Simulation summary

Formula & System & Functional & Remark & Result \\
\hline
O_i in a-In$_{2}$O$_{3}$ & E$_{F}$ = E$_{CBM}$, μ = ½E(O$_{2}$) & DD-PBE0 & a learned potential made the glass; not checked against measurements, and a related check on crystals missed & standard deviation over sites of the formation energy (charge -2) 0.32 eV \\
an O vacancy in amorphous Sn-Zn oxide (Sn:Zn = 2:1) & Fermi level at the conduction band minimum, against ½O2 & r2SCAN & a learned potential made the glass; not checked against measurements; some of its traps are shallow in r2SCAN, and may ionise in a larger cell & standard deviation over sites of the formation energy (charge 0) 0.57 eV \\
oxygen vacancy in amorphous indium–hafnium oxide (In:Hf atomic ratio 5:1) & E$_{F}$ = E$_{CBM}$, μ = ½E(O$_{2}$) & r2SCAN & a learned potential made the glass; not checked against measurements; some of its traps are shallow in r2SCAN, and may ionise in a larger cell & standard deviation over sites of the formation energy (charge 0) 0.48 eV \\
hydrogen interstitial (H_i) in amorphous Sn-Zn oxide with Sn:Zn = 1:2 & E$_{F}$ = E$_{CBM}$, μ = ½E(H$_{2}$) & HSE06 (relaxed in HSE06) & a learned potential made the glass; not checked against measurements; some of its traps are shallow in r2SCAN, and may ionise in a larger cell & standard deviation over sites of the formation energy (charge -1) 0.44 eV; standard deviation over sites of the formation energy (charge -1, counting only the hydride at -1) 0.40 eV \\